## thermal ALD of Ni on Ni(111) from Ni(Me-amd)2, then O₂, doses: 10 Pa for 2 s then 100 Pa for 10 s, with 5 s purges, Me-amd: N,N'-dimethylacetamidinate
a mean-field microkinetic model on rev-vdW-DF2 (worse than guessing on published processes) results
remark: this model missed its lab check; the growth of metal is probably false, as such processes give oxides; may miss an oxide, with no Hubbard U; the model has no sink for the precursor's carbon, so any that stays limits growth; saturation is unsure, as dense layers rebuild the surface; no growth of Ni, with solid NiO favoured; that may be false, as this functional puts deposition too far uphill
net number of Ni atoms deposited per unit area per cycle at 100 °C: 0.00 atoms/nm²

## thermal ALD of NiSi2 on Si-terminated NiSi2(111) from NiCl2, then SiH3CH3, doses: 10 Pa for 2 s then 100 Pa for 10 s, with 5 s purges
a mean-field microkinetic model on rev-vdW-DF2 (worse than guessing on published processes) results
remark: this model missed its lab check; growth may be false or begin too cold, as the functionals may put it too far downhill; growth from the precursor alone may be false; some by-products' volatility is assumed; saturation is unsure, as dense layers rebuild the surface; no growth of NiSi2; not yet steady; growth may be false, as a reactant would probably just condense
net number of Ni atoms deposited per unit area per cycle at 100 °C: 0.0088 atoms/nm²

## thermal ALD of Ni2Si on Ni-terminated δ-Ni2Si(100) (axes b < a < c) from Ni(CH2CHCH2)2, then SiCl4, then H2, doses: 10 Pa for 2 s then 100 Pa for 10 s then 100 Pa for 10 s, with 5 s purges
a mean-field microkinetic model on rev-vdW-DF2 (worse than guessing on published processes) results
remark: this model missed its lab check; growth from the precursor alone may be false; the precursor already loosens a ligand as it lands; the model has no sink for the precursor's carbon, so any that stays limits growth; unlimited, CVD-like growth from an endless supply of gas, off the film's composition, with solid C favoured; the precursor alone deposits more if its residues can form a compound
net number of Ni atoms deposited per unit area per cycle at 200 °C: 5.6 atoms/nm²
net number of Si atoms deposited per unit area per cycle at 200 °C: 0.57 atoms/nm²